{"compound": "intermetallic ZrCd(110)", "space_group": "No. 129", "system": "8.7-Å-thick slab", "method": "HSE", "remark": "doubtful: it includes the strain energy of another functional's geometry", "surface energy per unit area [J/m²]": 1.4}
{"compound": "TaWSe3Te", "space_group": "No. 187", "system": "neutral Ta vacancy defect, 36-site supercell", "method": "r2SCAN+rVV10", "electronic density of states near the Fermi level (within about 0.4 eV) [states/eV per atom]": 0.315}